bare W(110), surface W atom (bonded to H and 10 W; level with the adsorbate-free surface's top heavy atom; one of 2 alike) beside the adsorbed product of the step N2H4 → NHNH2* + H* (N2H4 dissociates at a bond to H), coverage 0.88 per nm²
functional: RPBE ΔSCF on r2SCAN+rVV10 geometries
remark: its lab check passed, but had no case like this; the product may have lower forms
BE(W 4f7/2) relative to the Fermi edge with single-line experimental calibration: 31.17 eV
ΔEB(W 4f7/2) relative to the substrate line: -0.22 eV